Computed values

Within r2SCAN+rVV10//rev-vdW-DF2, the surface reaction SiBrN(CH$_3$)$_2$(ads) → SiN(CH$_3$)$_2$(ads) + Br(ads) on C49-TiSi$_2$(021) with Si termination (lattice parameters a < c < b) (remark: the same calculation in rev-vdW-DF2 missed its lab check) is found to have an activation energy (E$_a$) relative to the adsorbed reactant state of 0.59 eV.
a regular Al-O bond near the interface of Al2O3 on 4H-SiC(0001) (1.3 Å into the amorphous Al2O3 from interface 1, the Si face, (0001), of 4H-SiC against Al2O3, total charge 0, reaction: among the atoms of Al-O + HF, a step that breaks O-H and forms O-H) was studied in RPBE (remark: one path at one site in one model; not checked against measurements), where its initial-state energy on the reaction path, measured from the bare neutral site and isolated HF equals -0.02 eV and its final-state energy on the reaction path, measured from the unreacted neutral site and isolated HF equals 0.35 eV.
Within r2SCAN, β-Ga$_2$O$_3$:V (C2/m, [V] = 6.3×10²⁰ cm⁻³, on 1.67% of Ga sites) (dopants neutral and periodically repeated, 6-fold coordinated by O, cell held at the undoped r2SCAN lattice) (remark: not checked against measurements) is found to have a mean stress-free linear lattice strain of 0.036 %, a relative change in the a lattice constant if the cell were allowed to relax of 0.021 %, a lattice strain along b if the cell were freed of 0.055 %, a lattice strain normal to a and b if the cell were freed of 0.032 %, a doping-induced linear strain coefficient β (ε = βN) of 0.57 Å³ and a theoretical change in E$_g$ due only to the lattice strain from the dopants of -0.008 eV.
Within CCSD(T)//ωB97X-D3(BJ), the gas-phase dissociation ReOF5 → ReF5 + O (remark: not checked against measurements; some of this molecule's thresholds have a large triples correction) is found to have a bond strength (BDE, 0 K) of 5.07 eV.
substitutional S on the Si site 2.3 Å below the Mo/Si-terminated (110) surface of tetragonal MoSi$_2$ was studied in r2SCAN+rVV10 on rescaled rev-vdW-DF2 geometries (remark: the same calculation in rev-vdW-DF2 missed its lab check on pure metals), where its substitution energy of S for Si (S referenced to gas-phase H$_2$S minus H$_2$, Si to solid Si) equals 1.10 eV and its energy of the impurity at this site relative to the same kind of site 4.5 Å deep (negative means more stable here) equals -0.25 eV.
inward diffusion of O at the Ni/Si-terminated NiSi(010) surface (axes b < a < c, 1.7 O atoms/nm², from its most stable site on the surface to that up to 2.15 Å deep) was studied in rev-vdW-DF2 (remark: not checked against measurements; a whole plane shifted sideways, so it may depend on the slab's size; a lower route may have been missed; rough, as the saddle is mainly a motion of other atoms), where its ΔZPE‡ equals -0.02 eV and its preexponential factor A at 300 °C equals 5.5e+12 s⁻¹.
The removal of one surface atom as Rh(g) on H-covered Rh(100) at a coverage of 27.9 H atoms/nm², starting from the clean surface (surface area of 1.15 nm² per cell) was studied in r2SCAN+rVV10 (remark: not checked against measurements; an upper bound; r2SCAN+rVV10's magnetism here may be an artefact), where its energy required for removal at the least strongly held site found, any ligands being taken from the surface equals 7.80 eV.
SnO$_2$ (P42/mnm) with a substitutional iodine concentration of 1.1×10²¹ cm⁻³ (2.08% of the oxygen positions) (neutral dopant array, unrelaxed cell (undoped r2SCAN lattice), site symmetry m, SOC off) was studied in TASK on r2SCAN geometries (remark: not checked against measurements; another form is close in energy, and other methods may prefer it), where its height of the Fermi level above the conduction band bottom in the undoped crystal with the same free-electron density and a uniform neutralising background equals 1.215 eV.
Within HSE06 ΔSCF, an O atom (bonded to 4 Al at 1.78 to 2.16 Å; 4.9 Å from the defect's centre; 3.3 Å into the amorphous Al2O3 from the interface) at interstitial H (charge +1; 1.8 Å into the amorphous Al2O3 from the interface) in a stack of a-ZrO$_2$-coated a-Al$_2$O$_3$ (remark: atoms' shifts narrowly missed their lab check; one small model of the interface; includes this model's interface dipole) is found to have a core-level shift (CLS) of O 1s from its mean binding energy inside the pristine (defect-free) amorphous ZrO$_2$ of 1.50 eV.
Within DD-r2SCAN, a complex of N incorporated on the O sublattice and N incorporated on the O sublattice in theta-Al$_2$O$_3$ (minimum-energy configuration at every charge state) (remark: not checked against measurements) is found to have a trace of the relaxation volume tensor for q = +2, E$_F$ at the VBM of 6.7 Å³, a relaxation volume for q = +2, E$_F$ at the CBM of 21.2 Å³, a sensitivity of the defect formation energy to biaxial tensile strain in the (001) plane, charge state +2, electron chemical potential at the VBM of -84 meV/% and a formation energy strain slope, uniaxial tension ∥ [100], q = +2, E$_F$ − E$_{VBM}$ = 0 of 60 meV/%.
An ordered monolayer of the sulfonic acid C6H6O3S (R-SO3H → RSO3* + H*, R = phenyl, H* on a surface anion) on bare AlN(10-10) was studied in r2SCAN+rVV10 on rev-vdW-DF2 geometries (remark: not checked against measurements; a small difference, which magnifies errors), where its ΔE per added molecule (2.59 → 3.24 molecules/nm², ΔE < 0 favorable) equals -5.6 eV and its ΔE per added molecule (3.24 → 4.32 molecules/nm², ΔE < 0 favorable) equals -3.1 eV.
Diffusion of interstitial F in VC (Fm-3m) (F on a C site with the C atom pushed out at rest, highest saddle for 3D diffusion, F coordinated by 2 V, host C displaced from lattice sites) was studied in r2SCAN (remark: run without spin, though r2SCAN would give the crystal moments), where its F Bader charge equals -0.81 e and its F Bader volume equals 9.0 Å³.
CH$_3$CH$_2$CH$_2$C/Ni$_2$Al$_3$(10-11) (Al-terminated) was studied in rev-vdW-DF2, where its d(C_ads–Al_surf), shortest equals 2.06 Å and its length of the longest C-C bond within the adsorbed species equals 1.55 Å.
Within PBEsol, the band of the C-H stretch of CH2 bonded to Al and C (the higher in wavenumber of 2 such; one mode per cell) at the reacting site after the step O-H* + AlEt3 → O-AlEt2* + C2H6 on hydroxylated monoclinic HfO$_2$(-111) with terminal and bridging OH densities of 2.3 and 2.3 nm⁻² respectively (in-plane cell area of 1.3 nm²) (remark: not checked against measurements; the product may have lower forms; rough, from few k-points) is found to have an in-plane IR intensity per cell (x + y) of 14 km/mol.
a single Zr adatom at a B step (with a triangular microfacet) of Pd(111) was studied in PBEsol (remark: the same calculation in r2SCAN+rVV10 missed its lab check on metal adatoms; the program warned about an electronic state; one such structure, met by chance), where its ΔE$_{ads}$ relative to the free atom, after incorporation into or rearrangement of the surface equals -9.726 eV.
gaseous BCl2(NiPr2) (name: dichloro(diisopropylamino)borane) was studied in binary-encounter-Bethe (BEB) theory on Hartree-Fock orbitals with an ωB97M-V threshold (remark: not checked against measurements), where its electron-impact ionization rate constant (Maxwellian EEDF, T$_e$ = 2 eV) equals 3.8e-16 m³/s, its electron-impact ionization rate constant (Maxwellian EEDF, T$_e$ = 3 eV) equals 3.5e-15 m³/s, its electron-impact ionization rate constant (Maxwellian EEDF, T$_e$ = 5 eV) equals 2.7e-14 m³/s and its electron-impact ionization rate constant (Maxwellian EEDF, T$_e$ = 10 eV) equals 1.6e-13 m³/s.
Within RPBE//r2SCAN+rVV10, the reaction OH* → O* + H* (decomposition of an adsorbed fragment; the group's H moves to a surface N atom that is three or more bonds from its site, and its O atom bonds to a surface In atom that is two bonds from its site) at two bonded surface atoms (In-OH and N-H) on otherwise adsorbate-free InN(11-20) surface (A = 1.40 nm² per surface cell) (remark: not checked against measurements; the reference surface relaxed to a lower form) is found to have a reaction energy, E(products) − E(reactants) of 0.60 eV.
Within PBE0-D3(BJ)//ωB97X-D3(BJ), the homogeneous gas-phase silylation step SnCl$_2$ + SiHCl$_3$ → Sn(SiCl$_3$)Cl + HCl (remark: not checked against measurements) is found to have a 298 K reaction enthalpy of 116.6 kJ/mol.
The etch step (*Ge)SiH2F + HF(g) → *GeH + SiH2F2(g) (HF breaking the last Si-Ge back bond) on H-covered Ge(111) with one adatom bound to each topmost Ge (simulation cell of 1.25 nm²) was studied in rev-vdW-DF2//r2SCAN+rVV10 (remark: not checked against measurements), where its ΔE$_{ads}$ prior to reaction (< 0 when bound) equals -0.27 eV, its ΔE$_{rxn}$ with reactants and products at infinite separation equals -1.03 eV, its relative energy of the adsorbed product state (separated reactants = 0) equals -1.15 eV and its desorption energy E$_{des}$ of the volatile product equals 0.11 eV.
Within RPBE at r2SCAN's lattice, a complex of N incorporated on the O sublattice and Li incorporated on the Ga sublattice in β-Ga$_2$O$_3$ (charge +2, at a 3-fold site of O and a 4-fold site of Ga, C1 symmetry, local vibrational mode: the highest of 3) (remark: its lab check passed, but had no case like this) is found to have a harmonic frequency calculated in the 80-atom host supercell with one k-point of 1084 cm-1.
ZnTe:Cu (F-43m, N_Cu = 5.6×10²⁰ cm⁻³, 3.12% of Zn sites) (periodic doping, neutral charge state, lattice vectors held at pristine r2SCAN+rVV10 values, SOC off) was studied in r2SCAN (remark: not checked against measurements), where its free holes per dopant equals 1.
A surface Cu atom (bonded to 9 Cu, and to Si of the adsorbate; level with the adsorbate-free surface's top heavy atom) beside intact adsorbed SiCl3 on pristine Cu(111) (coverage 1.14 × 10¹⁴ cm⁻²) was studied in r2SCAN+rVV10, where its minimum bond distance r$_{min}$(Cu–Cu) equals 2.49 Å, its longest Cu–Cu bond length equals 2.55 Å and its r(Cu_surf–Si_ads) equals 2.24 Å.
Within PBEsol ΔSCF on r2SCAN geometries, a complex of Ge incorporated on the Zr sublattice and Ca incorporated on the Zr sublattice in monoclinic ZrO$_2$ (charge -2, atom: Ca with 7 O at 2.22 to 2.48 Å, part of the defect) (remark: such values missed their lab check, which had only other elements) is found to have a Ca 2p core-level binding energy shift relative to substitutional Ca on the Zr site in charge state -2 of 0.31 eV.
Within RPBE on rescaled r2SCAN geometries, C at a vacancy trap on the Si sublattice of VSi$_2$ (P6$_2$22) (C uptake from CH$_4$ with H$_2$ evolution, at a site bordered by 5 Si and 5 V, counting the cost of creating the vacancy by moving one Si to its elemental phase) (remark: not checked against measurements) is found to have an E$_{sol}$ (no ZPE) of 4.56 eV and a zero-point-corrected dissolution energy (zero-point term from r²SCAN) of 3.96 eV.